DFT results

Task: estimate the r2SCAN with a full core hole result for an O atom (neighbours Ga at 1.88 Å (which has 4 O), In at 2.16 Å (6 O), In at 2.25 Å (5 O), In at 2.25 Å (6 O)) in In-Ga-O in the amorphous phase (In:Ga at. ratio 3:1) (defect-free, quenched sample 3, 1 eV broadening, energy scale calibrated to ZnO's measured peak) (remark: not checked against measurements; a learned potential made the glass).
Answer: peak cross-section of the O K-edge absorption (1st of 3 peaks) 0.93 Mb, peak cross-section of the O K-edge absorption (2nd of 3 peaks) 1.16 Mb and peak cross-section of the O K-edge absorption (3rd of 3 peaks) 0.39 Mb

Q: What does harmonic transition-state theory on rev-vdW-DF2 give for the reaction COOH* → CO2* + H* on Si-terminated tetragonal WSi2(112) (remark: this method missed its lab check on barriers)?
A: The log10 of the forward rate constant in s⁻¹ (200 °C) is 12.6, the log10 of the forward rate constant in s⁻¹ (300 °C) is 12.7, the log10 of the forward rate constant in s⁻¹ (400 °C) is 12.8 and the log10 of the backward rate constant in s⁻¹ (300 °C, per site at unit coverages) is 4.4.